Calculated properties

gallium phosphide (GaP), Ni_Ga by r²SCAN with HSE06 band edges (remark: such peaks were too low in GaN; this method missed its lab check on levels) -> emission peak if radiative (electron capture at charge 0) 1.38 eV
alpha-Ga2O3, Bi_Ga by r²SCAN with HSE06 band edges (remark: a charge may not be stable; such peaks were too low in GaN) -> emission peak if radiative (electron capture at charge +2) 1.20 eV
wurtzite CdS [P6_3mc, hexagonal], C_S by r²SCAN+rVV10 with HSE06 band edges (remark: such peaks were too low in GaN) -> emission peak if radiative (hole capture at charge -1) 0.74 eV
o-HfO2 [Pca2_1, orthorhombic], Cu_i by r²SCAN with HSE06 band edges (remark: a lower state may be missing; the carriers may be the host's own; such peaks were too low in GaN) -> emission peak if radiative (electron capture at charge +2) 2.93 eV
alpha-quartz GeO2 [P3121], interstitial Cu by r²SCAN with HSE06 band edges (remark: a lower state may be missing; an unsure finite-size correction; such peaks were too low in GaN) -> emission peak if radiative (electron capture at charge +2) 2.14 eV
zinc-blende AlAs, bromine on the arsenic site by r²SCAN with HSE06 band edges (remark: such peaks were too low in GaN) -> emission peak if radiative (hole capture at charge +1) 1.09 eV
zircon-type HfSiO4, B_Hf by r²SCAN with HSE06 band edges + a polaron self-interaction correction (remark: such peaks were too low in GaN; this method missed its lab check on levels) -> emission peak if radiative (electron capture at charge 0) 4.04 eV
3R-MoS2 [R3m, rhombohedral], Hf_Mo by r²SCAN+rVV10 with HSE06 band edges (remark: such peaks were too low in GaN) -> emission peak if radiative (hole capture at charge -2) 0.71 eV
ferroelectric orthorhombic ZrO2, Pd_i by r²SCAN with HSE06 band edges (remark: a lower state may be missing; such peaks were too low in GaN) -> emission peak if radiative (hole capture at charge 0) 1.38 eV
2H-WSe2 [P6_3/mmc, hexagonal], Sc_W by r²SCAN+rVV10 with HSE06 band edges (remark: such peaks were too low in GaN; this method missed its lab check on levels) -> emission peak if radiative (electron capture at charge 0) 1.04 eV
corundum (Al2O3), Cr_Al by r²SCAN with HSE06 band edges (remark: such peaks were too low in GaN; this method missed its lab check on levels) -> emission peak if radiative (electron capture at charge +1) 5.04 eV
GeSi3 [P-4m2, tetragonal], Fe_Ge, alloy with ordered site occupancies by r²SCAN with HSE06 band edges (remark: such peaks were too low in GaN; this method missed its lab check on levels) -> emission peak if radiative (hole capture at charge -1) 0.55 eV